Ba2ClF3 (space group Pn-3m)
functional: PET-OMAD-S (machine-learned potential)
remark: doubtful: the cell and its end members may not have kept one structure
ΔH_mix relative to BaF2 (Fm-3m) and BaCl2 (Fm-3m): 172.7 meV per atom